Calculated properties

compound, space group, case, functional, strain energy [meV per atom], uniaxial stress (tension positive) [GPa]
orthorhombic AgInSTe, I212121, -1.5% uniaxial strain along [010], PBE+D3, 0.506, -0.378